Computed values

Cu3VSe4 (P-43m) by DFT-r2SCAN -> theoretical bandgap energy 1.00 eV
RbInO2 (Pbca) by DFT-r2SCAN -> heat of formation -1.68 eV per atom